Compound & Case & Functional & Remark & Result \\
\hline
surface reaction CH3C(C)CH_ads → CH3CC_ads + CH_ads over Mo(110) & - & r2SCAN+rVV10//rev-vdW-DF2 & not checked against measurements & reaction energy for separately adsorbed reactants and products -0.96 eV \\
F–Si bond scission of SiF* to F* + Si* over Rh(111) & - & rev-vdW-DF2 & not checked against measurements & reaction energy for separately adsorbed reactants and products 1.77 eV \\
reaction MoH2Cp2* → MoH2(cyclo[CCHCHCHCH])(Cp)* + H* on Mo/N-terminated β-Mo2N(001) & - & optB88-vdW//rev-vdW-DF2 & this method puts whole depositions too far uphill & reaction energy for separately adsorbed reactants and products -0.23 eV \\
CHC* → CH* + C* on the Al-terminated θ-CuAl2 (001) surface & - & rev-vdW-DF2 & not checked against measurements; the surface itself rearranges & reaction energy for separately adsorbed reactants and products -0.58 eV \\
SiI(a) → I(a) + Si(a) dissociation step on the Si-terminated (112) facet of tetragonal MoSi2 & - & RPBE//rev-vdW-DF2 & not checked against measurements; the surface itself rearranges & reaction energy for separately adsorbed reactants and products -0.57 eV \\
bare Cu(111) & reaction [C5H9O2]* + HfCl4 → Cl* + [C5H9O2]HfCl3* at a full inhibitor layer of pivalic acid (bound by tBuCOOH → C5H9O2* + ½ H2; 3.4 per nm²), 1.48 nm² cell & r2SCAN+rVV10 & not checked against measurements; a chelated product may be lower; a product has no bond to the surface, and might desorb & reaction energy to the adsorbed products, relative to the separated reactants -0.81 eV \\
the reaction cyclo[CH2CH2CH2CHCH]* → cyclo[CH2CH2CHCHCH]* + H* on Si-terminated TiSi(210) (axes b < c < a) & - & r2SCAN+rVV10//rev-vdW-DF2 & not checked against measurements & reaction energy for separately adsorbed reactants and products 0.47 eV \\
H-transfer step from adsorbed CH3CH(CH3)O to the Ru(0001) surface, CH3CH(CH3)O* → CH3C(CH3)O* + H* & - & rev-vdW-DF2 & not checked against measurements & reaction energy for separately adsorbed reactants and products 0.11 eV \\
vitreous Hf2Si2O5N2 & reaction Hf-O + H2O → Hf-OH + H-O of one molecule with one Hf-O bond, single site chosen for a low-energy product: bond length 1.96 Å, Hf under attack with 6 O neighbors, departing O with 2 Hf neighbors and a bond angle of 147° & r2SCAN on r2SCAN+rVV10 geometries & the same calculation in r2SCAN+rVV10 missed its lab check on reaction energies; a learned potential made the glass; other bonds change too; the search is unsure in glasses with a metal; the attacked bond doesn't fully break & reaction energy relative to the gas-phase molecule and the pristine glass (negative = exothermic) -2.14 eV \\
amorphous Si3N4 surface with 4.3 NH2 nm⁻² and 4.3 NH nm⁻² & reaction N-H* + Ru(EtCp)(dmpd) → N-Ru(EtCp)* + Hdmpd (Ru(EtCp)(dmpd) = (2,4-dimethylpentadienyl)(ethylcyclopentadienyl)ruthenium), cell footprint 1.16 nm² & ωB97M-V//r2SCAN+rVV10 & not checked against measurements; its edge-sharing tetrahedra may be unusually reactive; one patch of a glass that a learned potential made; the slab has a lower form & reaction energy to the adsorbed products, relative to the separated reactants -0.25 eV; ΔE_r for non-interacting reactants going to non-interacting products 1.54 eV; E_des of the gaseous product 1.79 eV \\
WCl* + * → W* + Cl* on Si-terminated tetragonal WSi2(112), with * a surface site & - & RPBE//rev-vdW-DF2 & this method puts whole depositions too far uphill & reaction energy for separately adsorbed reactants and products 0.99 eV \\
Ta(CH3)3Cl2* → Ta(CH2)(CH3)2Cl2* + H* on the Si-terminated TaSi2(10-12) surface & - & rev-vdW-DF2 & this method puts whole depositions too far uphill & reaction energy for separately adsorbed reactants and products -0.58 eV \\
the reaction SiIN(CH3)2* → N(CH3)2* + SiI* on Si-terminated Mo3Si(110) & - & optB88-vdW//rev-vdW-DF2 & not checked against measurements & reaction energy for separately adsorbed reactants and products 0.33 eV \\
amorphous HfO2 with 6.7 OH per nm² & reaction [C2H5O]* + HfI4 → I* + [C2H5O]HfI3 at a full inhibitor layer of ethanol (bound by EtOH + OH* → C2H5O* + H2O; 5.9 per nm²), less one molecule per cell,, 1.19 nm² cell & optB88-vdW//r2SCAN+rVV10 & not checked against measurements; one patch of a glass that a learned potential made & ΔE_r for non-interacting reactants going to non-interacting products -0.45 eV \\
methyl-functionalized amorphous SiO2 (model of SiOCH) with 2.8 Si-CH3/nm² and 1.4 OH/nm² & reaction OH* + triazole → C2H2N3* + H2O (triazole = 1,2,4-triazole), cell footprint 1.45 nm² & rev-vdW-DF2//r2SCAN+rVV10 & not checked against measurements; one patch of a glass that a learned potential made; the slab may have a lower form & reaction energy to the adsorbed products, relative to the separated reactants 0.27 eV; ΔE_r for non-interacting reactants going to non-interacting products 0.41 eV; E_des of the gaseous product 0.14 eV \\
surface reaction CH3CH(CH3)NC(CH3)NC(CH)CH3_ads → CH3CH(CH3)NC(CH3)N_ads + CH3CCH_ads at the Co/Si-terminated (100) surface of CoSi & - & RPBE//rev-vdW-DF2 & not checked against measurements & reaction energy for separately adsorbed reactants and products -0.37 eV \\
the reaction Al(Me-amd)(CH3)2* → Al(CH3)2* + Me-amd* on Al/Ni-terminated NiAl(110) & Me-amd: N,N'-dimethylacetamidinate & rev-vdW-DF2 & this method puts whole depositions too far uphill & reaction energy for separately adsorbed reactants and products 0.18 eV \\
the reaction HCl* → Cl* + H* on Si-terminated C54-TiSi2(111) & - & r2SCAN+rVV10//rev-vdW-DF2 & not checked against measurements & reaction energy for separately adsorbed reactants and products -1.13 eV \\
F-transfer step from adsorbed BH2F to the W(110) surface, BH2F* → BH2* + F* & - & optB88-vdW//rev-vdW-DF2 & not checked against measurements & reaction energy for separately adsorbed reactants and products -0.22 eV \\
Ti(CH3)Cl3(ads) + AlH3(ads) → Ti(CH3)Cl2(ads) + AlH3Cl(ads) on Al-terminated γ-TiAl(110) & - & r2SCAN+rVV10//rev-vdW-DF2 & this method puts whole depositions too far uphill; a bond is so stretched that an adsorbate may be little more than its pieces; the energy of spin polarization is rev-vdW-DF2's; the slab's lower magnetic state isn't used & reaction energy for separately adsorbed reactants and products -0.12 eV \\
surface reaction cyclo[CH(SiH2)CHCHCHCH](ads) → cyclo[CH(SiH)CHCHCHCH](ads) + H(ads) on NiSi(111) with mixed Ni/Si termination & - & optB88-vdW//rev-vdW-DF2 & not checked against measurements & reaction energy for separately adsorbed reactants and products -0.28 eV \\
Cu native-oxide surrogate, Cu2O(100) with 5.6 bridging OH per square nanometer & reaction RuCpEt(CO)2 → Ru(C5H5)(CO)2* + Et* (RuCpEt(CO)2 = dicarbonyl(cyclopentadienyl)(ethyl)ruthenium), cell footprint 1.43 nm² & r2SCAN+rVV10 & not checked against measurements; the path runs on past a lower product & reaction energy to the adsorbed products, relative to the separated reactants 0.29 eV \\
acetylacetonate transfer from adsorbed Zn(acac) to the Co(0001) surface to leave a bare Zn adatom & acac: acetylacetonate & RPBE//rev-vdW-DF2 & this method puts whole depositions too far uphill & reaction energy for separately adsorbed reactants and products 0.96 eV \\
RuH(PF3)3* → Ru(PF3)3* + H* on the Al-terminated RuAl(100) surface & - & optB88-vdW//rev-vdW-DF2 & this method puts whole depositions too far uphill & reaction energy for separately adsorbed reactants and products -0.57 eV \\